Calculated properties

With SCAN+rVV10, we obtain for MoNi$_{3}$ [#221] a magnetic moment of 0.51 μB per atom.